Computed values

TcCo3 (space group P63/mmc)
functional: r2SCAN meta-GGA
magnetic moment per atom: 0.00 μ_B/atom

Y(CO$_3$)(OH)·H$_2$O (space group P2$_1$)
functional: r²SCAN+rVV10
magnetic moment per atom: 0.00 μ_B/atom

TmNi4B4 (space group P42/n)
functional: DFT (PBE)
remark: 4f moments left out
magnetic moment per atom: 0.00 μ_B/atom

Mn2OCl2 (space group Fdd2)
functional: r2SCAN meta-GGA
magnetic moment per atom: 0.00 μ_B/atom

MgCu$_4$Sn (space group F$\bar{4}$3m)
functional: r2SCAN meta-GGA
magnetic moment per atom: 0.00 μ_B/atom

KZnAs (space group P63/mmc)
functional: DFT (PBE)
magnetic moment per atom: 0.00 μ_B/atom

MoKrI$_3$ (space group P6$_3$/mmc)
functional: HSE06+D3
magnetic moment per atom: 0.00 μ_B/atom

C15 LaRu$_2$ (space group Fd$\bar{3}$m)
functional: DFT (PBE)
magnetic moment per atom: 0.00 μ_B/atom

TiIrSi (space group Pnma)
functional: r2SCAN meta-GGA
magnetic moment per atom: 0.00 μ_B/atom

LaTeF (space group P4/nmm)
functional: r²SCAN+rVV10
magnetic moment per atom: 0.00 μ_B/atom

Cu4AsTe3 (space group Pmm2)
functional: r2SCAN meta-GGA
magnetic moment per atom: 0.00 μ_B/atom

LiMoF$_4$ (space group C2/m)
functional: r2SCAN meta-GGA
magnetic moment per atom: 0.00 μ_B/atom

zircon-type ScVO4 (space group I41/amd)
functional: r2SCAN meta-GGA
magnetic moment per atom: 0.00 μ_B/atom

NbTcB (space group P$\bar{6}$2m)
functional: r2SCAN meta-GGA
magnetic moment per atom: 0.00 μ_B/atom

La2Al2SeS5 (space group Pmc21)
functional: DFT (PBE)
magnetic moment per atom: 0.00 μ_B/atom

CaMn$_2$O$_4$ (space group Fddd)
functional: r2SCAN meta-GGA
magnetic moment per atom: 0.00 μ_B/atom